Calculated properties

W₈Pt (No. 139) by LDA -> DOS near EF (about ±0.2 eV) 0.808 states/eV per atom
Ti₂PtSe₆ (No. 12), 6 GPa by vdW-DF-C09 -> DOS near EF (about ±0.2 eV) 0.286 states/eV per atom
Y₄PdNi₂Zn (No. 166) by HISS+SOC -> DOS near EF (about ±0.2 eV) 0.577 states/eV per atom
PdCu₂Al₃ (No. 123), under biaxial strain of +1.6% in the (001) plane by LDA -> DOS near EF (about ±0.2 eV) 0.260 states/eV per atom
Ta6PdPt (Pm-3) by HSE06 -> DOS near EF (about ±0.2 eV) 0.702 states/eV per atom
Hf₂In₂C (No. 166) by r2SCAN -> DOS near EF (about ±0.2 eV) 0.331 states/eV per atom
CoIn₂Si₂ (No. 12), fixed CoAl₂Si₂ cell by r2SCAN -> DOS near EF (about ±0.2 eV) 0.301 states/eV per atom
ordered Hf₀.₅Zr₀.₅Si (No. 123) by vdW-DF-C09 -> DOS near EF (about ±0.2 eV) 0.236 states/eV per atom, Fermi velocity averaged over the Fermi surface 3.854 10⁵ m/s